DFT results

Crystal  Space group  Functional  E_f [eV/atom]
CaZrSiO5  C2/c, monoclinic  r²SCAN  -3.43
SrMnO2  P2/m, monoclinic  r2SCAN+U  -2.49